Calculated properties

Crystal  Symmetry  Theory  Remark  Formation energy referenced to the Pm phases of In3GaN4 and Al3GaN4 [meV/atom]
ordered Al0.25In0.5Ga0.25N  #6  r2SCAN  doubtful: it includes the strain energy of another functional's geometry  78.62
ordered Al0.375In0.375Ga0.25N  #8  PBEsol  -  57.39